DFT results

* rhombohedral GeTe(11-20) with a trigonal HfTe2(0001) overlayer: r2SCAN+rVV10 with HSE06 band edges (remark: this method failed a lab check: a barrier's change between two metals on one substrate) electron barrier 0.70 eV
* cubic Mg2Sn(110) with a tetragonal TiAl3(101) overlayer: r2SCAN+rVV10 shortest distance across 2.55 Å, interface dipole 0.48 eV
* W(110) on Co-ended CoSi(111) (FeSi structure): r2SCAN+rVV10 work of separation 4.57 J/m², work of adhesion (at most twice the metal's surface energy) 4.57 J/m², contact angle 80 degrees, spacing 1.74 Å
* monoclinic As2Te3(001) with an orthorhombic NiSi(111) overlayer: r2SCAN+rVV10 with HSE06 band edges (remark: this method failed a lab check: a barrier's change between two metals on one substrate) electron barrier 0.16 eV, hole barrier 0.50 eV
* TiO2(100) [P42/mnm] with an orthorhombic V3B4(001) overlayer: r2SCAN+rVV10 (remark: this method failed a lab check: work of separation) work of separation 2.52 J/m²
* Al0.8125Ga0.1875As0.0625Sb0.9375/AlGaSb (Al content 12.5%) heterostructure, pseudomorphic on GaSb(110): HSE06 with spin–orbit coupling electron barrier from the first layer into the second -0.365 eV, hole barrier from the first layer into the second -0.346 eV, calculated first layer's gap 1.424 eV, calculated second layer's gap 0.714 eV
* amorphous Tb2Ti2O7/GaN: DFT (r2SCAN) (remark: a learned potential made the glass) insulator density 5.923 g/cm³, insulator's optical permittivity 4.282
* substitutional Se on the P site at the TiN(001)/InP(001) interface, 2D concentration of 0.72×10¹⁴ atoms per cm²: DFT (r2SCAN) (remark: the Fermi level reaches a band edge; an idealized interface; this method failed its lab check on Si and Ge) shift of the electron barrier (doped less clean) 0.17 eV
* AlGaN (Al content 68.75%)/AlGaN (Al content 43.75%) heterostructure, pseudomorphic on AlN(0001): HSE06 with spin–orbit coupling (remark: this method failed a lab check: barrier for holes) hole barrier from the first layer into the second -0.190 eV
* rhombohedral GaF3(01-12) with an orthorhombic Si2N2O(110) overlayer: r2SCAN+rVV10 work of separation 1.86 J/m², shortest distance across 1.67 Å, interface dipole -2.25 eV
* two-layer Bi2S3: r2SCAN+rVV10 normal stiffness 39.4 GPa/nm, shear stiffness 16.4 GPa/nm, gap between the layers' outermost nuclei 2.789 Å
* RhPb/ZnO(000-1): DFT (r2SCAN) interface energy 0.95 J/m²